TaNbVN₃ [P3m1, #156], -1.5% [0001] uniaxial strain by PET-OMat-S (machine-learned potential) -> average volume per atom 10.2 A^3/atom